According to r2SCAN meta-GGA, InAl3P2Sb2 [C2] (at the lattice parameters of InGa3P2Sb2) has a lowest optical phonon frequency at Γ (imaginary shown as negative) of 74.49 cm-1. At the PET-OMat-S (machine-learned potential) level, Ca4SnN4 [P-1] (at the lattice parameters of Ca4TiN4) shows a lowest optical phonon frequency at Γ (imaginary shown as negative) of 112.1 cm-1. At the rVV10 level, Ti4S2Se5Te [P3m1] shows a lowest optical phonon frequency at Γ (imaginary shown as negative) of 19.28 cm-1. At the PET-MAD-S 1.6+D3(BJ) (machine-learned potential) level, NaAuS2 [P4/mbm] shows a lowest optical phonon frequency at Γ (imaginary shown as negative) of -25.46 cm-1.